{"compound": "c-boron nitride", "system": "interstitial Cu (Cu_i), charge +1, no free-carrier scattering", "method": "HSE06 (partly with r²SCAN force constants) + T-matrix and Boltzmann transport", "remark": "the same calculation in r2SCAN missed its lab check on dopants that give free carriers; the defect's scattering is probably a little low; may not be converged in the phonon mesh; from a small supercell, whose images affect the defect strongly", "phonon thermal conductivity at room temperature and a defect density of 1 × 10¹⁷ cm⁻³ [W/(m·K)]": 898, "κL at room temperature with 1 × 10¹⁸ defects/cm³ [W/(m·K)]": 859, "kL (300 K, defect conc. 1e19 cm⁻³) [W/(m·K)]": 662, "phonon thermal conductivity at room temperature and a defect density of 1 × 10²⁰ cm⁻³ [W/(m·K)]": 247}
{"compound": "4H-carborundum", "space_group": "P63mc, no. 186", "system": "C-site Pt (PtC), 4H polytype, quasi-cubic (k) C site, neutral, averaged over directions", "method": "PBEsol (partly with r²SCAN force constants) + T-matrix and Boltzmann transport", "remark": "the same calculation in r2SCAN missed its lab check; from a small supercell, whose images affect the defect strongly", "phonon thermal conductivity at room temperature and a defect density of 1 × 10¹⁷ cm⁻³ [W/(m·K)]": 419, "κL at room temperature with 1 × 10¹⁸ defects/cm³ [W/(m·K)]": 385, "kL (300 K, defect conc. 1e19 cm⁻³) [W/(m·K)]": 269, "phonon thermal conductivity at room temperature and a defect density of 1 × 10²⁰ cm⁻³ [W/(m·K)]": 105}
{"compound": "bixbyite diindium trioxide", "space_group": "Ia-3, no. 206", "system": "In-site La (LaIn), C2-symmetric In site, neutral, 1e20 defects/cm³", "method": "HSE06 (partly with r²SCAN force constants) + T-matrix and Boltzmann transport", "remark": "the same calculation in r2SCAN missed its lab check", "lattice thermal conductivity at room temperature with defect scattering from the mass difference only [W/(m·K)]": 12.7, "κL (300 K, defect IFC perturbation only) [W/(m·K)]": 11.8}
{"compound": "α-gallium sesquioxide", "space_group": "R-3c, no. 167", "system": "O-site P (PO), charge -1, no free-carrier scattering, 1e20 defects/cm³, averaged over directions", "method": "HSE06 (partly with r²SCAN force constants) + T-matrix and Boltzmann transport", "remark": "the same calculation in r2SCAN missed its lab check on dopants that give free carriers; the defect's scattering is probably a little low", "κL (300 K, defect IFC perturbation only) [W/(m·K)]": 11.4}
{"compound": "Ge (germanium)", "system": "Li on a lattice site (LiGe), charge -1, 2 unpaired electrons, no free-carrier scattering", "method": "PBEsol (partly with r²SCAN force constants) + T-matrix and Boltzmann transport", "remark": "the same calculation in r2SCAN missed its lab check on dopants that give free carriers; leaves out scattering by the defect's spin or reorientation; rough, as it's largely extrapolated to long waves; rough, as its electronic state depends on the k-points; the host's gap nearly or wholly closes in this functional; rough, as an atom is too loosely held to be harmonic", "lattice thermal conductivity (LTC) with 1 × 10^21 defects/cm^3 at room temperature [W/(m·K)]": 6.21}
{"compound": "zinc-blende GaP", "space_group": "F-43m", "system": "Hf on Ga's site, charge +1, no free-carrier scattering, 1e20 defects/cm³", "method": "r²SCAN + T-matrix and Boltzmann transport", "remark": "this method missed its lab check on dopants that give free carriers; the defect's scattering is probably a little low", "κL (300 K, defect IFC perturbation only) [W/(m·K)]": 46.7}
{"compound": "zinc-blende aluminum monophosphide", "space_group": "F-43m, no. 216", "system": "Al-site Sn (SnAl), charge +1, no free-carrier scattering, 1e20 defects/cm³", "method": "r²SCAN + T-matrix and Boltzmann transport", "remark": "this method missed its lab check on dopants that give free carriers; the defect's scattering is probably a little low", "κL (300 K, defect IFC perturbation only) [W/(m·K)]": 96.7}
{"compound": "zinc-blende boron monophosphide", "system": "P-site S (SP), charge +1, no free-carrier scattering", "method": "r²SCAN + T-matrix and Boltzmann transport", "remark": "this method missed its lab check on dopants that give free carriers", "phonon thermal conductivity at room temperature and a defect density of 1 × 10¹⁷ cm⁻³ [W/(m·K)]": 473, "κL at room temperature with 1 × 10¹⁸ defects/cm³ [W/(m·K)]": 473, "kL (300 K, defect conc. 1e19 cm⁻³) [W/(m·K)]": 470, "phonon thermal conductivity at room temperature and a defect density of 1 × 10²⁰ cm⁻³ [W/(m·K)]": 449, "lattice thermal conductivity (LTC) with 1 × 10^21 defects/cm^3 at room temperature [W/(m·K)]": 335}
{"compound": "GaN (gallium mononitride)", "system": "Ga-site Mo (MoGa), charge +1, 2 unpaired electrons, no free-carrier scattering, 1e20 defects/cm³", "method": "PBEsol (partly with r²SCAN force constants) + T-matrix and Boltzmann transport", "remark": "the same calculation in r2SCAN missed its lab check on dopants that give free carriers; the defect's scattering is probably a little low; leaves out scattering by the defect's spin or reorientation; from a small supercell, whose images affect the defect strongly", "κL (⊥ c, 300 K) [W/(m·K)]": 135, "lattice thermal conductivity along the c axis at room temperature [W/(m·K)]": 120}
{"compound": "beta-trisilicon tetranitride", "system": "Si-site Er (ErSi), charge -1, no free-carrier scattering, 1e20 defects/cm³, averaged over directions", "method": "r²SCAN + T-matrix and Boltzmann transport", "remark": "this method missed its lab check on dopants that give free carriers; the defect's scattering is probably a little low; this method makes the pure crystal's conductivity far too high", "κL (300 K, defect IFC perturbation only) [W/(m·K)]": 72.0}
{"compound": "ZnO (zinc monoxide)", "system": "Zn-site Hf (HfZn), charge +2, no free-carrier scattering, 1e20 defects/cm³, averaged over directions", "method": "HSE06 (partly with r²SCAN force constants) + T-matrix and Boltzmann transport", "remark": "the same calculation in r2SCAN missed its lab check on dopants that give free carriers; the change in the bonds probably reaches beyond the atoms calculated", "lattice thermal conductivity at room temperature with defect scattering from the mass difference only [W/(m·K)]": 35.1}
{"compound": "rutile SnO2", "space_group": "P42/mnm", "system": "interstitial H, charge +1, no free-carrier scattering, 1e20 defects/cm³", "method": "HSE06 (partly with r²SCAN force constants) + T-matrix and Boltzmann transport", "remark": "the same calculation in r2SCAN missed its lab check on dopants that give free carriers; the defect's scattering is probably a little low", "κL (⊥ c, 300 K) [W/(m·K)]": 36.8, "lattice thermal conductivity along the c axis at room temperature [W/(m·K)]": 54.3}
{"compound": "α-aluminum(III) oxide", "space_group": "R-3c, no. 167", "system": "Al-site Mn (MnAl), charge +1, 3 unpaired electrons, no free-carrier scattering, 1e20 defects/cm³", "method": "HSE06 (partly with r²SCAN force constants) + T-matrix and Boltzmann transport", "remark": "the same calculation in r2SCAN missed its lab check on dopants that give free carriers; the defect's scattering is probably a little low; leaves out scattering by the defect's spin or reorientation", "κL (⊥ c, 300 K) [W/(m·K)]": 33.9, "lattice thermal conductivity along the c axis at room temperature [W/(m·K)]": 35.5}
{"compound": "AlN (aluminium nitride)", "system": "Al-site Sn (SnAl), charge -1, no free-carrier scattering, averaged over directions", "method": "HSE06 (partly with r²SCAN force constants) + T-matrix and Boltzmann transport", "remark": "the same calculation in r2SCAN missed its lab check on dopants that give free carriers; the defect's scattering is probably a little low; rough, as it's largely extrapolated to long waves", "lattice thermal conductivity (LTC) with 1 × 10^21 defects/cm^3 at room temperature [W/(m·K)]": 24.6}
{"compound": "C", "space_group": "Fd-3m", "system": "Te on C's site, charge -1, 1 unpaired electron, Te relaxed off the site, no free-carrier scattering", "method": "r²SCAN + T-matrix and Boltzmann transport", "remark": "this method missed its lab check on dopants that give free carriers; leaves out scattering by the defect's spin or reorientation; rough, as it's largely extrapolated to long waves", "lattice thermal conductivity (LTC) with 1 × 10^21 defects/cm^3 at room temperature [W/(m·K)]": 88.5}
{"compound": "InAs (indium monoarsenide)", "system": "In-site Ge (GeIn), charge +1, no free-carrier scattering, 1e20 defects/cm³", "method": "HSE06 (partly with r²SCAN force constants) + T-matrix and Boltzmann transport", "remark": "the same calculation in r2SCAN missed its lab check on dopants that give free carriers; the defect's scattering is probably a little low", "LTC at room temperature with a 20 nm boundary MFP [W/(m·K)]": 3.05, "LTC at room temperature with a 100 nm boundary MFP [W/(m·K)]": 6.65, "LTC at room temperature with a 1000 nm boundary MFP [W/(m·K)]": 13.9}
{"compound": "ZnInGaO4 (IGZO)", "space_group": "R3m, no. 160", "system": "Zn-site Sc (ScZn), ordered model, charge +1, no free-carrier scattering, averaged over directions", "method": "HSE06 (partly with r²SCAN force constants) + T-matrix and Boltzmann transport", "remark": "the same calculation in r2SCAN missed its lab check on dopants that give free carriers; the defect's scattering is probably a little low; the real, disordered material conducts heat much less well", "phonon thermal conductivity at room temperature and a defect density of 1 × 10¹⁷ cm⁻³ [W/(m·K)]": 25.4, "κL at room temperature with 1 × 10¹⁸ defects/cm³ [W/(m·K)]": 25.4, "kL (300 K, defect conc. 1e19 cm⁻³) [W/(m·K)]": 25.3, "phonon thermal conductivity at room temperature and a defect density of 1 × 10²⁰ cm⁻³ [W/(m·K)]": 24.3, "lattice thermal conductivity (LTC) with 1 × 10^21 defects/cm^3 at room temperature [W/(m·K)]": 19.4}
{"compound": "baddeleyite-type hafnium(IV) oxide", "system": "O-site F (FO), threefold O site, charge -1, no free-carrier scattering, 1e20 defects/cm³, averaged over directions", "method": "HSE06 (partly with r²SCAN force constants) + T-matrix and Boltzmann transport", "remark": "the same calculation in r2SCAN missed its lab check on dopants that give free carriers; the defect's scattering is probably a little low; the change in the bonds probably reaches beyond the atoms calculated; the host's anharmonic force constants fit less well than usual", "κL (300 K, defect IFC perturbation only) [W/(m·K)]": 11.5}
{"compound": "AlSb (aluminium antimonide)", "system": "Al-site Zn (ZnAl), charge -1, no free-carrier scattering", "method": "HSE06 (partly with r²SCAN force constants) + T-matrix and Boltzmann transport", "remark": "the same calculation in r2SCAN missed its lab check on dopants that give free carriers; the defect's scattering is probably a little low", "phonon thermal conductivity at room temperature and a defect density of 1 × 10¹⁷ cm⁻³ [W/(m·K)]": 68.5, "κL at room temperature with 1 × 10¹⁸ defects/cm³ [W/(m·K)]": 67.9, "kL (300 K, defect conc. 1e19 cm⁻³) [W/(m·K)]": 62.7, "phonon thermal conductivity at room temperature and a defect density of 1 × 10²⁰ cm⁻³ [W/(m·K)]": 41.7, "lattice thermal conductivity (LTC) with 1 × 10^21 defects/cm^3 at room temperature [W/(m·K)]": 18.4}
{"compound": "zinc-blende GaSb", "space_group": "F-43m", "system": "Al on Ga's site, neutral", "method": "r²SCAN + T-matrix and Boltzmann transport", "remark": "this method missed its lab check", "phonon thermal conductivity at room temperature and a defect density of 1 × 10¹⁷ cm⁻³ [W/(m·K)]": 36.2, "κL at room temperature with 1 × 10¹⁸ defects/cm³ [W/(m·K)]": 36.2, "kL (300 K, defect conc. 1e19 cm⁻³) [W/(m·K)]": 35.8, "phonon thermal conductivity at room temperature and a defect density of 1 × 10²⁰ cm⁻³ [W/(m·K)]": 32.5, "lattice thermal conductivity (LTC) with 1 × 10^21 defects/cm^3 at room temperature [W/(m·K)]": 20.1}
{"compound": "zinc-blende GeSi", "space_group": "F-43m, no. 216", "system": "Si-site W (WSi), ordered model, neutral, 2 unpaired electrons", "method": "PBEsol (partly with r²SCAN force constants) + T-matrix and Boltzmann transport", "remark": "the same calculation in r2SCAN missed its lab check; leaves out scattering by the defect's spin or reorientation; from a small supercell, whose images affect the defect strongly; the real, disordered material conducts heat much less well", "phonon thermal conductivity at room temperature and a defect density of 1 × 10¹⁷ cm⁻³ [W/(m·K)]": 106, "κL at room temperature with 1 × 10¹⁸ defects/cm³ [W/(m·K)]": 94.8, "kL (300 K, defect conc. 1e19 cm⁻³) [W/(m·K)]": 68.1, "phonon thermal conductivity at room temperature and a defect density of 1 × 10²⁰ cm⁻³ [W/(m·K)]": 32.9, "lattice thermal conductivity (LTC) with 1 × 10^21 defects/cm^3 at room temperature [W/(m·K)]": 11.5}
{"compound": "MgO (magnesium monoxide)", "system": "Mg-site Gd (GdMg), charge +1, no free-carrier scattering, 1e20 defects/cm³", "method": "HSE06 (partly with r²SCAN force constants) + T-matrix and Boltzmann transport", "remark": "the same calculation in r2SCAN missed its lab check on dopants that give free carriers; the defect's scattering is probably a little low", "κL (300 K, defect IFC perturbation only) [W/(m·K)]": 44.5}
{"compound": "Si (elemental silicon)", "system": "interstitial K (K_i), charge +1, no free-carrier scattering", "method": "PBEsol (partly with r²SCAN force constants) + T-matrix and Boltzmann transport", "remark": "the same calculation in r2SCAN missed its lab check on dopants that give free carriers", "phonon thermal conductivity at room temperature and a defect density of 1 × 10¹⁷ cm⁻³ [W/(m·K)]": 131, "κL at room temperature with 1 × 10¹⁸ defects/cm³ [W/(m·K)]": 130, "kL (300 K, defect conc. 1e19 cm⁻³) [W/(m·K)]": 118, "phonon thermal conductivity at room temperature and a defect density of 1 × 10²⁰ cm⁻³ [W/(m·K)]": 76.4, "lattice thermal conductivity (LTC) with 1 × 10^21 defects/cm^3 at room temperature [W/(m·K)]": 33.2}
{"compound": "wurtzite BeO", "space_group": "P63mc", "system": "H on O's site, charge -1, H relaxed off the site, like an interstitial beside a vacancy, no free-carrier scattering, 1e20 defects/cm³, averaged over directions", "method": "HSE06 (partly with r²SCAN force constants) + T-matrix and Boltzmann transport", "remark": "the same calculation in r2SCAN missed its lab check on dopants that give free carriers; the defect's scattering is probably a little low", "LTC at room temperature with a 20 nm boundary MFP [W/(m·K)]": 41.7, "LTC at room temperature with a 100 nm boundary MFP [W/(m·K)]": 83.3, "LTC at room temperature with a 1000 nm boundary MFP [W/(m·K)]": 129}
{"compound": "InP (indium monophosphide)", "system": "P-site F (FP), charge +2, F relaxed off the site, no free-carrier scattering", "method": "r²SCAN + T-matrix and Boltzmann transport", "remark": "this method missed its lab check on dopants that give free carriers; the defect's scattering is probably a little low; rough, as it's largely extrapolated to long waves; rough, as a distortion around the defect is nearly unstable", "lattice thermal conductivity (LTC) with 1 × 10^21 defects/cm^3 at room temperature [W/(m·K)]": 4.58}
{"compound": "rutile GeO2", "space_group": "P42/mnm", "system": "Hf on Ge's site, neutral, 1e20 defects/cm³, averaged over directions", "method": "r²SCAN + T-matrix and Boltzmann transport", "remark": "this method missed its lab check", "LTC at room temperature with a 20 nm boundary MFP [W/(m·K)]": 13.1, "LTC at room temperature with a 100 nm boundary MFP [W/(m·K)]": 21.5, "LTC at room temperature with a 1000 nm boundary MFP [W/(m·K)]": 30.3}
{"compound": "GaAs (gallium monoarsenide)", "system": "interstitial Na (Na_i), charge +1, no free-carrier scattering, 1e20 defects/cm³", "method": "r²SCAN + T-matrix and Boltzmann transport", "remark": "this method missed its lab check on dopants that give free carriers; the defect's scattering is probably a little low", "lattice thermal conductivity κL at room temperature with the defect modeled as a massless force-constant perturbation [W/(m·K)]": 32.1}
{"compound": "c-boron monoarsenide", "system": "B-site Ni (NiB), charge -1, 2 unpaired electrons, no free-carrier scattering, 1e20 defects/cm³", "method": "r²SCAN + T-matrix and Boltzmann transport", "remark": "this method missed its lab check on dopants that give free carriers; leaves out scattering by the defect's spin or reorientation", "LTC at room temperature with a 20 nm boundary MFP [W/(m·K)]": 17.2, "LTC at room temperature with a 100 nm boundary MFP [W/(m·K)]": 40.4, "LTC at room temperature with a 1000 nm boundary MFP [W/(m·K)]": 64.5}